Compound  Space group  Case  experiment  Method  Result
Cu₆TaVS₈  P4̄m2  -  -  r²SCAN  Bader partial charge averaged over Cu sites 0.51 e; Bader partial charge averaged over Ta sites 1.86 e; Bader partial charge averaged over V sites 1.48 e; Bader partial charge averaged over S sites -0.80 e
CaMgAuGa  Cmc2₁  -  -  r²SCAN  R at λ = 450 nm 59 %; R at λ = 550 nm 53 %; R at λ = 633 nm 49 %; R at λ = 650 nm 49 %
LaSc₂O₄  Fd3̄m  -  -  r²SCAN  absorptive part of the interband relative permittivity at 3 eV 0.24; absorptive part of the interband relative permittivity at 5 eV 0.52
BaCa₂Mg₃  P4/mmm  -  -  r²SCAN  occupation n_5p per Ba atom 6.0; occupied Ba 5p band center relative to the Fermi level -14.16 eV
V5Mo4  I4/mmm  -  -  r²SCAN  hyperbolic bandwidth 0.00 eV; absorptive part ε2 of the interband dielectric function averaged from 800 to 2500 nm 42
TiCoIrGa  F4̄3m  -  -  r²SCAN  R at λ = 450 nm 52 %; R at λ = 550 nm 47 %; R at λ = 633 nm 44 %; R at λ = 650 nm 44 %
CaRhO3  P21/m  -  -  r²SCAN  density of electronic states at εF 0.20 per eV per atom
Nb₂Br₈Cl  P1̄  -  -  r²SCAN+rVV10  shortest Nb–Br distance 2.43 Å; shortest Nb–Cl distance 2.47 Å
Ru₅GaAl₆  Immm  -  -  r²SCAN  color coordinate L* 77; color coordinate a* 0.00; colour coordinate b* 8; CIELAB chroma 8
Ca₂Pd₃Ge₂  C2/m  -  -  r²SCAN  absorptive part of the interband relative permittivity at 0.5 eV 30; absorptive part of the interband relative permittivity at 0.75 eV 49; absorptive part of the interband relative permittivity at 1 eV 36; absorptive part of the interband relative permittivity at 1.25 eV 31; absorptive part of the interband relative permittivity at 1.5 eV 21; absorptive part of the interband relative permittivity at 2 eV 12
NbMnFeGe  F4̄3m  -  -  r²SCAN  bulk modulus B 146 GPa
Li₂Sr₂Al(PO₄)₃  P2₁/c  -  -  r²SCAN  occupation n_3p per Al atom 0.8; normalized first moment of the occupied Al 3p projected density of states about the VBM -5.56 eV; occupation n_3p per P atom 1.1; normalized first moment of the occupied P 3p projected density of states about the VBM -4.77 eV; occupation n_2p per O atom 5.1; normalized first moment of the occupied O 2p projected density of states about the VBM -2.46 eV
K2SiO3  Cmce  -  K2SiO3 (phase not stated): formation enthalpy = -357.1 kcal/mol, or -2.581 eV/atom (single crystal, 298 K)  r²SCAN  heat of formation -2.54 eV atom⁻¹
NdOF  Pnma  -  -  r²SCAN  energy separation between the two highest valence bands 0.05 eV
cubic TiS₂  -  -  -  r²SCAN  S quadrupolar coupling magnitude 2.43 MHz; max. NQR freq. (S) 1.21 MHz
TiSi2-type TiGe₂  -  -  -  r²SCAN  occupation n_3d per Ti atom 3.1; occupied Ti 3d band center relative to the Fermi level -1.74 eV; occupation n_4s per Ge atom 1.4; occupied Ge 4s band center relative to the Fermi level -8.52 eV; occupation n_4p per Ge atom 2.7; occupied Ge 4p band center relative to the Fermi level -3.76 eV
YPt₂Al  Pnma  -  -  r²SCAN  ωp 3.47 eV; rms Fermi velocity ⟨v_F²⟩^(1/2) 4.08 ×10⁵ m/s; ρ0 × λ 18.0 ×10⁻¹⁶ Ω m²; min. plasma freq. 2.87 eV; maximum plasma frequency 4.16 eV; electrical resistivity times electron mean free path (ρ·λ) for transport along the best axis 12.4 ×10⁻¹⁶ Ω m²
CsTlPbF₆  P312  -  -  r²SCAN  mh* (ab plane) 4.7 m_e
TiIr  Cmcm  193Ir Mössbauer parameters  -  r²SCAN  mean IS (vs. metallic Ir) 1.52 mm/s
BaAlSi  P6₃/mmc  -  -  r²SCAN  Bader partial charge averaged over Ba sites 1.16 e; Bader partial charge averaged over Al sites 1.14 e; Bader partial charge averaged over Si sites -2.30 e
NiPd₃Sn₆  P2₁/c  -  -  r²SCAN  heat of formation -0.26 eV atom⁻¹
LiSr3FeO6  R-3c  -  -  r²SCAN+U  heat of formation -2.47 eV atom⁻¹
NiPt₄Cu₃  I4/mmm  -  -  r²SCAN  occupation n_3d per Ni atom 8.7; occupied Ni 3d band center relative to the Fermi level -2.18 eV; occupation n_5d per Pt atom 9.1; occupied Pt 5d band center relative to the Fermi level -3.21 eV; occupation n_3d per Cu atom 9.7; occupied Cu 3d band center relative to the Fermi level -2.42 eV
YPd₂CuAl₄  R3̄m  -  -  r²SCAN  ε1 at 633 nm -4.4; imaginary part of the dielectric constant at a wavelength of 633 nm 13
BaCd2S3  Cmc21  -  -  r²SCAN+rVV10  effective mass of electrons 0.28 m_e
CaMnCuGe₂  I4̄m2  -  -  r²SCAN  V/N 18.2 Å^3/atom
C₁₀H₁₁ClN₃O₄P  P1̄  -  -  r²SCAN+rVV10 shifted to the HSE06 gap  direct-transition absorption onset at α = 1 × 10⁴ cm⁻¹ 3.71 eV; calculated E_onset − Eg 0.17 eV; direct-transition absorption onset at α = 10 × 10⁴ cm⁻¹ 3.73 eV; direct optical absorption coefficient α at λ = 589 nm 0.00 per μm; ideal solar cell efficiency for a 0.5 μm thick absorber with direct absorption only 0.5 %
Sr₂Ni₄GeSb₃  P4̄m2  -  -  r²SCAN  density of electronic states at εF 0.54 per eV per atom
RbK4Br5  Immm  -  -  r²SCAN + spin-orbit coupling  valence-band spin splitting Δv 0.00 meV; linear spin-splitting coefficient for holes 0.00 eV Å; conduction band spin-splitting energy 0.00 meV; spin-splitting coefficient α for conduction electrons 0.00 eV Å
Ca₄MgRu  C2/c  -  -  r²SCAN  V/N 31.3 Å^3/atom
C₇H₄BrN  P2₁/c  -  -  r²SCAN+rVV10 shifted to the HSE06 gap  direct-transition absorption onset at α = 1 × 10⁴ cm⁻¹ 4.57 eV; calculated E_onset − Eg 0.08 eV; direct-transition absorption onset at α = 10 × 10⁴ cm⁻¹ 4.66 eV; direct optical absorption coefficient α at λ = 589 nm 0.00 per μm; ideal solar cell efficiency for a 0.5 μm thick absorber with direct absorption only 0.0 %
NiV2O6  C2/c  -  -  r²SCAN+U  magnetic polarization J 0.20 T